optB88-vdW//r2SCAN+rVV10 run on amorphous SiO2 with 4.1 OH per nm², reaction [C2H3O2]* + Ru(chd)(CO)3 → [C2H3O2]Ru(chd)(CO)2* + CO (Ru(chd)(CO)3 = tricarbonyl(1,3-cyclohexadiene)ruthenium) at a full inhibitor layer of acetic acid (bound by AcOH + OH* → C2H3O2* + H2O; 3.4 per nm²), less one molecule per cell,, 1.45 nm² cell (remark: not checked against measurements; from a constrained structure, not a true saddle; one patch of a glass that a learned potential made; the slab has a lower form) finished: transition-state energy relative to the separated reactants = 0.87 eV, transition-state energy relative to the adsorbed state = 1.73 eV
optB88-vdW//r2SCAN+rVV10 run on clean ruthenium (0001) surface, reaction Ru(EtCp)(dmpd) → C14H19Ru* + H* (by C-H scission; Ru(EtCp)(dmpd) = (2,4-dimethylpentadienyl)(ethylcyclopentadienyl)ruthenium) at a full inhibitor layer of (dimethylamino)trimethylsilane (bound by SiMe3(NMe2) → SiC5H14N* + ½ H2; 1.9 per nm²), less one molecule per cell,, simulation cell cross-section 1.57 nm² (remark: not checked against measurements; an unconfirmed saddle) finished: transition-state energy relative to the separated reactants = -1.14 eV, transition-state energy relative to the adsorbed state = 0.18 eV, ΔE_TS, inhibited minus uninhibited surface, each at its best site = -0.10 eV
r2SCAN+rVV10 run on a-Si3N4 slab terminated by NH2 (4.3 nm⁻²) and NH (4.3 nm⁻²), reaction [C2H3O2]* + MoF6 → F* + [C2H3O2]MoF5 at a full inhibitor layer of acetic acid (bound by AcOH + NH2* → C2H3O2* + NH3; 4.3 per nm²), simulation cell cross-section 1.16 nm² (remark: not checked against measurements; from a constrained structure, not a true saddle; its edge-sharing tetrahedra may be unusually reactive; one patch of a glass that a learned potential made; the slab has a lower form) finished: transition-state energy relative to the separated reactants = 0.50 eV, transition-state energy relative to the adsorbed state = 1.10 eV